Calculated properties

SiClCH3 adsorption on Ru/Si-terminated CsCl-type RuSi(110)
functional: optB88-vdW//rev-vdW-DF2
remark: the same calculation in rev-vdW-DF2 missed its lab check
formation energy relative to CH<sub>4</sub>(g), SiH<sub>4</sub>(g), HCl(g) and H<sub>2</sub>(g): -1.64 eV

N(CH3)2 adsorbed on Si-terminated tetragonal MoSi2(112) precovered with 15.7 Si per nm², 1.65 nm² cell
functional: optB88-vdW//rev-vdW-DF2
remark: the same calculation in rev-vdW-DF2 missed its lab check on clean surfaces; the surface itself rearranges; the layer rearranges into a lower form than its reference; the search may have missed a lower arrangement of the layer; the layer is metastable
formation energy taking CH<sub>4</sub>(g), NH<sub>3</sub>(g) and H<sub>2</sub>(g) as reference states: -0.28 eV

N_O in amorphous In-Ga oxide (In:Ga = 1:5), at an O site originally bonded to Ga at 1.87 Å, Ga at 1.89 Å, In at 2.13 Å, Fermi level at the conduction band minimum, against ½N2 and ½O2
functional: HSE06
remark: a learned potential made the glass; not checked against measurements, and a related check on crystals missed; a single hole may be bound too weakly; one site in one model
E<sub>form</sub>, charge state 0: 4.57 eV

SiCl<sub>2</sub>N(CH<sub>3</sub>)<sub>2</sub> on Si-terminated CoSi<sub>2</sub>(111)
functional: RPBE//rev-vdW-DF2
remark: the same calculation in rev-vdW-DF2 missed its lab check
formation energy, gas references CH<sub>4</sub>, NH<sub>3</sub>, SiH<sub>4</sub>, HCl and H<sub>2</sub>: 0.14 eV

F on O's site in amorphous In2O3, mean over sites, Fermi level at the conduction band minimum, against ½F2 and ½O2
functional: HSE06 (relaxed in HSE06)
remark: a learned potential made the glass; not checked against measurements; the sites that gave a value needn't be typical; some sites trap no further electrons; some of its traps are shallow in r2SCAN, and may ionise in a larger cell
E<sub>form</sub>, charge state -1: 0.89 eV

Rh(CH3C(O)CHC(CH2)O)(acac) adsorbed on Rh(111), acac: acetylacetonate
functional: RPBE//rev-vdW-DF2
remark: the same calculation in rev-vdW-DF2 missed its lab check
formation energy ΔE<sub>f</sub> with respect to solid rhodium and gaseous CH<sub>4</sub>, H<sub>2</sub>O and H<sub>2</sub>: 14.21 eV

water interstitial (H2O or 2 OH) in amorphous In-Ga-Zn oxide of atomic ratio In:Ga:Zn = 2:1:1, at a site beside a void where it rests at charge 0 as a whole molecule, with O bonded to Zn at 2.11 Å, Fermi level at the conduction band minimum, against water vapour
functional: r²SCAN
remark: a learned potential made the glass; not checked against measurements, and a related check on crystals missed; without dispersion; one site in one model
E<sub>form</sub>, charge state 0: -1.17 eV

CCHCHCHCHO adsorbate on Ni(111)
functional: rev-vdW-DF2
remark: this method missed its lab check
formation energy taking CH<sub>4</sub>(g), H<sub>2</sub>O(g) and H<sub>2</sub>(g) as reference states: 5.46 eV

adsorbed CHOH on Ir(111) with preadsorbed F at 11.6 atoms/nm², 1.03 nm² cell
functional: optB88-vdW//rev-vdW-DF2
remark: the same calculation in rev-vdW-DF2 missed its lab check on clean surfaces
formation energy taking CH<sub>4</sub>(g), H<sub>2</sub>O(g) and H<sub>2</sub>(g) as reference states: -0.05 eV
E<sub>ads</sub> − E<sub>ads</sub>(clean surface), positive if weaker: -0.96 eV

Co(tmeda) adsorbed on Co(0001), tmeda: tetramethylethylenediamine
functional: optB88-vdW//rev-vdW-DF2
remark: the same calculation in rev-vdW-DF2 missed its lab check
formation energy ΔE<sub>f</sub> with respect to solid cobalt and gaseous CH<sub>4</sub>, NH<sub>3</sub> and H<sub>2</sub>: 4.30 eV

interstitial O in amorphous InGaZnO4 of low density (4.75 g/cm³), at a site where it rests at charge 0 as a peroxide ion, with O bonded to In at 2.17 Å, In at 2.25 Å, and O bonded to Zn at 2.09 Å, In at 2.16 Å, Fermi level at the conduction band minimum, against ½O2
functional: r²SCAN
remark: a learned potential made the glass; not checked against measurements, and a related check on crystals missed; one site in one model; includes a lasting rearrangement of the glass
E<sub>form</sub>, charge state -2: -1.42 eV

CH<sub>3</sub>NHCH<sub>2</sub> adsorbate on Mo(110)
functional: r2SCAN+rVV10//rev-vdW-DF2
remark: the same calculation in rev-vdW-DF2 missed its lab check
formation energy taking CH<sub>4</sub>(g), NH<sub>3</sub>(g) and H<sub>2</sub>(g) as reference states: 0.73 eV

SiIN(C(CH3)(NCH(CH3)2))(CH(CH3)2) adsorbed on Si-terminated NiSi2(111)
functional: optB88-vdW//rev-vdW-DF2
remark: the same calculation in rev-vdW-DF2 missed its lab check
formation energy, gas references CH<sub>4</sub>, NH<sub>3</sub>, SiH<sub>4</sub>, HI and H<sub>2</sub>: 4.17 eV

atomic C adsorbed on Si-terminated C54-TiSi2(111)
functional: rev-vdW-DF2
remark: this method missed its lab check; the surface itself rearranges
E<sub>form</sub> using CH<sub>4</sub> gas and H<sub>2</sub> gas as references: 1.51 eV

an O vacancy near the interface of amorphous Al2O3 on amorphous InGaZn4O7, 6.4 Å into the amorphous InGaZn4O7 from interface 1, at a site bonded to 1 Ga + 1 In + 2 Zn, Fermi level at the VBM of amorphous InGaZn4O7, against O2 molecules
functional: HISS
remark: one site in one model; not converged with the cell's size; a lower structure may be missing; not checked against measurements
E<sub>form</sub>(q = +2): -1.88 eV

Ti(CH<sub>3</sub>)* on Si-terminated TiSi(210) (cell axes b < c < a)
functional: RPBE//rev-vdW-DF2
remark: the same calculation in rev-vdW-DF2 missed its lab check
reaction energy of formation from solid titanium, gaseous CH<sub>4</sub> and gaseous H<sub>2</sub>: 1.19 eV

SiClOCH(CH2N(CH3)2)(CH3) adsorbed on Ni/Si-terminated NiSi(111)
functional: rev-vdW-DF2
remark: this method missed its lab check
formation energy (against CH4(g), NH3(g), H2O(g), SiH4(g), HCl(g) and H2(g)): 1.04 eV

AlCpCl adsorbed on Al/Co-terminated CoAl(110)
functional: optB88-vdW//rev-vdW-DF2
remark: the same calculation in rev-vdW-DF2 missed its lab check
formation energy ΔE<sub>f</sub> with respect to solid aluminum and gaseous CH<sub>4</sub>, HCl and H<sub>2</sub>: 1.88 eV

SiI<sub>3</sub>* on Si-terminated HfSi(210) (cell axes b < c < a)
functional: RPBE//rev-vdW-DF2
remark: the same calculation in rev-vdW-DF2 missed its lab check; an adsorbate has partly split; some starts fell apart, so it may be short-lived
formation energy taking HI(g), SiH<sub>4</sub>(g) and H<sub>2</sub>(g) as reference states: -3.11 eV

SiHCl adsorbate on Ru(0001)
functional: optB88-vdW//rev-vdW-DF2
remark: the same calculation in rev-vdW-DF2 missed its lab check; some starts fell apart, so it may be short-lived
formation energy taking SiH<sub>4</sub>(g), HCl(g) and H<sub>2</sub>(g) as reference states: -2.78 eV

N_O in amorphous In-Ga oxide (In:Ga = 3:1), at an O site originally bonded to Ga at 1.85 Å, In at 2.17 Å, In at 2.31 Å, In at 2.32 Å, Fermi level at the conduction band minimum, against ½N2 and ½O2
functional: HSE06 (relaxed in HSE06)
remark: a learned potential made the glass; not checked against measurements, and a related check on crystals missed; one site in one model; includes a lasting rearrangement of the glass
E<sub>form</sub>, charge state +1: 5.13 eV

O vacancy in the vicinity of the a-InGa<sub>3</sub>Zn<sub>2</sub>O<sub>8</sub>/a-HfO<sub>2</sub> interface, 2.0 Å into the amorphous HfO2 from interface 2, at a site bonded to 3 Hf, Fermi level at the VBM of amorphous InGa3Zn2O8, against O2 molecules
functional: HSE06
remark: one site in one model; not converged with the cell's size; a lower structure may be missing; not checked against measurements
E<sub>form</sub>(q = +2): -1.49 eV

SiH adsorbed on Si-terminated MnP-type RhSi(011) (axes b < a < c)
functional: optB88-vdW//rev-vdW-DF2
remark: the same calculation in rev-vdW-DF2 missed its lab check
E<sub>form</sub> using SiH<sub>4</sub> gas and H<sub>2</sub> gas as references: -0.51 eV

single H substituting for one O in amorphous Ga–Zn oxide of composition Ga:Zn = 1:2, mean over 7 sites with 1 Ga + 3 Zn around the site, Fermi level at the conduction band minimum, against ½O2 and ½H2
functional: HSE06
remark: a learned potential made the glass; not checked against measurements; some of its traps are shallow in r2SCAN, and may ionise in a larger cell
E<sub>form</sub>, charge state -1: 4.08 eV